Simulation summary

| formula | space group | theory | result |
|---|---|---|---|
| Ag4 Sn4 Y3 | C2/m | r2SCAN meta-GGA | phonon-limited resistivity at 300 K along the best direction in r2SCAN 16.96 μΩ cm; ratio of the highest to the lowest resistivity by direction in r2SCAN 3.07; phonon-limited resistivity at 77 K by Ziman's formula in r2SCAN 5.21 μΩ cm; rise of the phonon-limited resistivity with temperature at 300 K in r2SCAN 0.348 % per K; Drude lifetime of the electrons at 300 K in r2SCAN 21.3 fs; plasma energy in r2SCAN 2.94 eV |
| Ni2 Sc3 Si3 | Cmcm | r2SCAN meta-GGA | phonon-limited resistivity at 300 K along the best direction in r2SCAN 33.77 μΩ cm |